{"formula": "Mg2In2SeS4", "sg": "P-3m1", "xc": "r²SCAN+rVV10", "κ_lat along the highest-conductivity axis (T = 300 K, r2SCAN+rVV10) [W m⁻¹ K⁻¹]": 9.0}
{"formula": "monoclinic Ge2Te3", "sg": "C2, no. 5", "case": "temperature: 300", "xc": "r²SCAN+D4", "κ_lat along the highest-conductivity axis (T = 300 K, r2SCAN+rVV10) [W m⁻¹ K⁻¹]": 0.60, "direction-averaged phonon thermal conductivity of the isotopically pure crystal at room temperature from the Boltzmann transport equation with r2SCAN [W m⁻¹ K⁻¹]": 0.48, "four-phonon contribution to the total scattering rate of heat-carrying phonons at room temperature (BTE, r2SCAN) [%]": 26.0, "phonon mean free path at which the normalized cumulative κL reaches 0.5 (BTE with r2SCAN, T = 300 K) [nm]": 26.7, "a-axis lattice thermal conductivity at room temperature (r2SCAN, phonon BTE) [W m⁻¹ K⁻¹]": 0.54, "κL along b at room temperature (r2SCAN, phonon BTE) [W m⁻¹ K⁻¹]": 0.57}